Calculated properties

[PBEsol] anatase-phase TiO2, epitaxial (112) film, +1% in-plane biaxial strain, C2/c symmetry (remark: not checked against measurements): strain energy relative to the stress-free cell = 4.8 meV per formula unit, mean in-plane stress (positive if tensile) = 2.2 GPa
[r²SCAN+rVV10] (Al, Ta) co-doped rutile TiO2 with 1 Al and 1 Ta on Ti sites in 8 formula units, (110) film with in-plane lattice fixed to MoO2, most favorable arrangement found, space group Cm, No. 8 (remark: not checked against measurements; for one orientation of the dopants): strain energy relative to the stress-free cell = 188.7 meV per formula unit, mean in-plane stress (positive if tensile) = -9.1 GPa, strain imposed on the film's plane through the basal lattice constant (positive if tensile) = 5.84 %, strain imposed on the film's plane through lattice constant c (positive if tensile) = -5.96 %
[PBEsol] rutile TiO2 with 1 Hf for Ti in 8 formula units, (110) film at +2% biaxial strain, space group Cm (remark: not checked against measurements; for one orientation of the dopants): strain energy relative to the stress-free cell = 28.7 meV per formula unit, mean in-plane stress (positive if tensile) = 6.5 GPa
[r²SCAN+rVV10] Zr-doped rutile TiO2 (1 Zr replacing Ti in 8 formula units), (110) epi layer, fully strained to RuO2, sp. gr. P1 (remark: not checked against measurements; functionals give different space groups; for one orientation of the dopants): strain energy relative to the stress-free cell = 71.0 meV per formula unit, mean in-plane stress (positive if tensile) = 1.2 GPa, strain imposed on the film's plane through the basal lattice constant (positive if tensile) = -3.45 %, strain imposed on the film's plane through lattice constant c (positive if tensile) = 3.80 %
[PBEsol] (La, Al) co-substituted perovskite SrTiO3 (1 La on Sr sites and 1 Al on Ti sites per 4 formula units), lowest-energy configuration found, (001) film under +2% biaxial strain, space group P1 (remark: not checked against measurements; for one orientation of the dopants): strain energy relative to the stress-free cell = 50.3 meV per formula unit, mean in-plane stress (positive if tensile) = 5.7 GPa
[LDA] Sn-alloyed anatase TiO2 with 1 Sn on the Ti sublattice per 8 formula units, epitaxial (001) film, +2% in-plane biaxial strain, P-42m symmetry (remark: not checked against measurements): strain energy relative to the stress-free cell = 24.7 meV per formula unit, mean in-plane stress (positive if tensile) = 5.8 GPa
[r²SCAN+rVV10] rock-salt MgO supercell with 1 of its 16 Mg atoms replaced by Be, (001) film coherently strained to TiN, space group Cm (remark: not checked against measurements): strain energy relative to the stress-free cell = 4.9 meV per formula unit, mean in-plane stress (positive if tensile) = 3.5 GPa, imposed biaxial strain (positive if tensile) = 1.18 %
[LDA] Al-doped rutile TiO2 with 2 Al replacing Ti and 1 O vacancy per 8 formula units, lowest-energy configuration found, (101) film under +1% biaxial strain, space group P1 (remark: not checked against measurements): strain energy relative to the stress-free cell = 6.4 meV per formula unit, mean in-plane stress (positive if tensile) = 3.3 GPa
[PBEsol] Ruddlesden-Popper Sr3Ti2O7, (001) film at -1% biaxial strain, space group I4/mmm (remark: not checked against measurements): strain energy relative to the stress-free cell = 30.8 meV per formula unit, mean in-plane stress (positive if tensile) = -3.3 GPa
[LDA] perovskite BaSnO3, (001) film at +2% biaxial strain, space group Fmmm (remark: not checked against measurements; its symmetry isn't settled): strain energy relative to the stress-free cell = 51.5 meV per formula unit, mean in-plane stress (positive if tensile) = 5.9 GPa
[r²SCAN+rVV10] BaZrO3 perovskite, epitaxial (001) film, -2% in-plane biaxial strain, I4/mcm symmetry (remark: not checked against measurements): strain energy relative to the stress-free cell = 57.3 meV per formula unit, mean in-plane stress (positive if tensile) = -6.4 GPa
[r²SCAN+rVV10] SrHfO3 perovskite, epitaxial (111) film, -2% in-plane biaxial strain, P21/c symmetry (remark: not checked against measurements): strain energy relative to the stress-free cell = 54.1 meV per formula unit, mean in-plane stress (positive if tensile) = -6.7 GPa
[r²SCAN+rVV10] Al-doped rutile TiO2 with 2 Al replacing Ti and 1 O vacancy per 16 formula units, most stable configuration found, (101)-oriented film pseudomorphic on RuO2, P1 symmetry (remark: not checked against measurements; the rutile cell can't hold a distortion that may lower it; for one orientation of the dopants): strain energy relative to the stress-free cell = 8.8 meV per formula unit, mean in-plane stress (positive if tensile) = -3.4 GPa, strain imposed on the film's plane through the basal lattice constant (positive if tensile) = -2.24 %, strain imposed on the film's plane through lattice constant c (positive if tensile) = 5.62 %
[PBEsol] r-TiO2 (rutile phase), (001) film coherently strained to SnO2, space group I-4 (remark: not checked against measurements): strain energy relative to the stress-free cell = 75.1 meV per formula unit, mean in-plane stress (positive if tensile) = 8.4 GPa, imposed biaxial strain (positive if tensile) = 3.83 %
[r²SCAN+rVV10] perovskite SrTiO3 with 1 Hf for Ti in 4 formula units, (111) film at 0% biaxial strain, space group P1 (remark: not checked against measurements; for one orientation of the dopants): strain energy relative to the stress-free cell = 1.5 meV per formula unit, mean in-plane stress (positive if tensile) = 0.1 GPa
[LDA] CaTiO3 perovskite, (001) film at +3% biaxial strain, space group Pmn21 (remark: not checked against measurements): strain energy relative to the stress-free cell = 97.3 meV per formula unit, mean in-plane stress (positive if tensile) = 8.2 GPa